First-principles data

Task: estimate the HSE06 (relaxed in HSE06) result for substitutional N on the O site in amorphous In-Ga-O (In:Ga = 1:5) (at an O site originally bonded to Ga at 1.84 Å, Ga at 1.90 Å, Ga at 1.98 Å, Fermi level at the conduction band minimum, against ½N2 and ½O2) (remark: a learned potential made the glass; not checked against measurements, and a related check on crystals missed; one site in one model).
Answer: formation energy in charge state +1 5.47 eV and formation energy in charge state 0 4.59 eV

Task: estimate the DD-RSH-CAM result for a substitutional vanadium impurity at the hafnium site in HfO$_{2}$ (hafnium(IV) oxide) (No. 29) (remark: this method missed its lab check on levels).
Answer: full width at half maximum of the emission band at 300 K for electron capture at charge 0 0.89 eV

Task: estimate the PBE0-D3(BJ)//ωB97X-D3(BJ) result for gaseous FeBr2(CO)2⁺ (sextet, cation of: dibromodicarbonyliron) (remark: a ground state's spin is unsure).
Answer: ΔE$_{elec}$ (quartet − sextet) 0.10 eV

Q: What does transition-state theory on HSE06-D3(BJ)//r2SCAN+rVV10 give for the reaction O-Zr(C5H5)(NMe2)2* → O-Zr(C5H5)(NMeCH2)* + HNMe2 (hydrogen transfer between ligands; following O-H* + ZrCp(NMe2)3 → O-Zr(C5H5)(NMe2)2* + HNMe2; the grafted Zr is bonded to two O of the surface) on hydroxylated m-ZrO$_{2}$(-111) (4.5 bridging OH nm⁻²) (1.33 nm² cell) (remark: not checked against measurements; the products lie above the transition state)?
A: The base-10 logarithm of the barrier-crossing rate constant in s⁻¹ at 100 °C is -14.1, the base-10 logarithm of the barrier-crossing rate constant in s⁻¹ at 200 °C is -8.4, the base-10 logarithm of the barrier-crossing rate constant in s⁻¹ at 300 °C is -4.6 and the base-10 logarithm of the barrier-crossing rate constant in s⁻¹ at 400 °C is -2.0.

Q: What does PBEsol on HSE06 geometries give for the antimony-zinc pair ($\mathrm{Sb_{Si}}$–$\mathrm{Zn_{Si}}$) in diamond cubic elemental silicon (No. 227) (charge 0, spin 1/2, about Cs symmetry, nucleus: Si with 4 Si at 2.35 to 2.36 Å, 3.79 Å from the atom with the most spin, mean of 2 alike, the higher in isotropic coupling's size of 2 such) (remark: probably depends on the cell's size; the isotropic part lacks core polarization)?
A: The Fermi-contact hyperfine coupling a for silicon-29 is -5.20 MHz and the axial component b of the ²⁹Si hyperfine tensor (A∥ = a + 2b) is -2.40 MHz.

Task: estimate the RPBE//rev-vdW-DF2 result for CH$_{3}$NC(CH$_{3}$)NC on the (10-15) surface of ruthenium (remark: the same calculation in rev-vdW-DF2 missed its lab check).
Answer: formation energy relative to CH$_{4}$(g), NH$_{3}$(g) and H$_{2}$(g) 5.28 eV

Q: What does LAK on r2SCAN geometries give for an H atom (neighbours Ga at 1.71 Å (which has 3 O), Zn at 1.76 Å (3 O); nearest O at 2.60 and 2.73 Å) at an O vacancy holding one H (charge 0; as H on metal; the missing O was bonded to 1 In, 1 Ga and 2 Zn; nearest metals Ga at 1.8 Å, Zn at 2.1 Å, In at 2.4 Å, Zn at 2.6 Å and Ga at 2.6 Å) in InGaZnO$_{4}$ quenched into the amorphous state at 270 K ps⁻¹ (remark: not checked against measurements; a learned potential made the glass; this form is never the stable one in HSE06)?
A: The ¹H isotropic hyperfine parameter a is 25.9 MHz, the ¹H hyperfine interaction along the principal axis of weakest coupling is 23.6 MHz, the ¹H A-tensor principal value (middle by absolute value) is 24.4 MHz and the A$_{max}$(¹H) (hyperfine principal value of largest magnitude) is 29.7 MHz.

Q: What does PBEsol + Boltzmann transport with a constant relaxation time give for BaCu$_{4}$As$_{2}$ (No. 166) (r2SCAN structure) (remark: the same calculation in r2SCAN missed its lab check on Hall coefficients for a constant mean free path)?
A: The ordinary R$_{H}$ at 295 K (H ∥ a, low-field limit, negative if electron-like) is -7.89 ×10⁻¹⁰ m³/C, the initial slope dρ_H/dB of the ordinary Hall resistivity at 295 K for B ∥ c (negative if electron-like) is 1.16 ×10⁻¹⁰ m³/C and the ordinary Hall coefficient R$_{0}$ in the weak-field limit at 295 K, averaged over directions (negative for electron-like carriers) is -4.87 ×10⁻¹⁰ m³/C.

Q: What does r2SCAN give for interstitially incorporated sodium at the prismatic fault with (11-20) habit plane in GaN (gallium mononitride) (No. 186) (with a shift of 1/2[1-101], charge +1)?
A: The Bader charge on Na at the most stable fault site is 0.82 e, the nearest-neighbour distance of Na at the lowest-energy site in the fault is 2.28 angstrom, the Bader charge of Na far from the fault is 0.79 e and the distance between Na and its closest neighboring atom, far from the fault is 2.134 angstrom.

Q: What does transition-state theory on HSE06-D3(BJ)//r2SCAN+rVV10 give for HfCl4 adsorbed on a full inhibitor layer of (3-aminopropyl)triethoxysilane (bound by APTES + H* → SiC7H18NO2* + C2H6O; 1.4 per nm²), less one molecule per cell, on amorphous SiO$_{2}$ surface bearing 4.1 OH groups per nm² (1.45 nm² cell) (remark: not checked against measurements; one patch of a glass that a learned potential made; the slab has a lower form; with estimated vibrations)?
A: The molecular desorption activation energy from the local Arrhenius slope at 250 °C is 1.77 eV, the log10(k$_{des}$/s⁻¹) for molecular desorption at 150 °C is -4.1, the log10(k$_{des}$/s⁻¹) for molecular desorption at 250 °C is -0.1 and the log10(k$_{des}$/s⁻¹) for molecular desorption at 350 °C is 2.6.

Q: What does a collision-limit estimate on CCSD(T)//PBE0-D3(BJ) give for the gas-phase reaction GaCl3(NHMe2) → GaCl3 + HNMe2 (remark: not checked against measurements)?
A: The upper bound on log10(k∞/s⁻¹) at 200 °C is 0.7, the upper bound on log10(k∞/s⁻¹) at 300 °C is 3.8 and the upper bound on log10(k∞/s⁻¹) at 400 °C is 5.9.

Q: What does rev-vdW-DF2 give for HCHO adsorbed on bare TiN(100) (coverage 0.86 per nm², intact) (remark: the same calculation in r2SCAN+rVV10 missed its lab check)?
A: The energy of adsorption, negative when adsorption is favorable is -1.28 eV.